DFT results

## monoclinic Al$_2$MgSe$_4$ (No. 6)
r²SCAN+rVV10 results
shear modulus: 19 GPa
Young's modulus: 50 GPa

## tetragonal Rh$_2$Mn$_2$C (No. 123)
DFT (r2SCAN) results
shear modulus: 92 GPa
Young's modulus: 238 GPa

## orthorhombic ZrGd$_2$O$_5$ (No. 63)
DFT (r2SCAN) results
shear modulus: 44 GPa
Young's modulus: 120 GPa

## cubic Ni$_{24}$Fe$_3$Ge$_5$ (No. 221)
DFT (r2SCAN) results
shear modulus: 95 GPa
Young's modulus: 247 GPa

## Sb2Si3S6 (I-43m)
r²SCAN+rVV10 results
shear modulus: 21 GPa
Young's modulus: 52 GPa

## orthorhombic FeZnO$_2$ (No. 38)
r²SCAN+U results
shear modulus: 37 GPa
Young's modulus: 102 GPa

## cubic Sn$_4$Mn$_7$Ti$_5$ (No. 215)
DFT (r2SCAN) results
shear modulus: 42 GPa
Young's modulus: 110 GPa

## BiPtRhIrO6 (P2/m)
DFT (r2SCAN) results
shear modulus: 80 GPa
Young's modulus: 214 GPa

## hexagonal Ni$_2$Fe$_3$Th (No. 191)
DFT (r2SCAN) results
shear modulus: 43 GPa
Young's modulus: 118 GPa

## Cr2Nb5O4 (I4/mmm)
DFT (r2SCAN) results
shear modulus: 123 GPa
Young's modulus: 314 GPa

## LiFe5O8 (P4332)
r²SCAN+U results
shear modulus: 75 GPa
Young's modulus: 196 GPa

## orthorhombic AlMnCrSi$_3$ (No. 38)
DFT (r2SCAN) results
shear modulus: 167 GPa
Young's modulus: 391 GPa

## monoclinic YbSiN$_2$ (No. 14)
DFT (r2SCAN) results
shear modulus: 38 GPa
Young's modulus: 103 GPa

## Nb2RuRh4Pt (I4/mmm)
DFT (r2SCAN) results
shear modulus: 160 GPa
Young's modulus: 404 GPa

## V2SiO4 (Pnma)
DFT (r2SCAN) results
shear modulus: 66 GPa
Young's modulus: 171 GPa

## orthorhombic Cu$_3$Co$_2$Y (No. 65)
DFT-PBEsol results
shear modulus: 65 GPa
Young's modulus: 170 GPa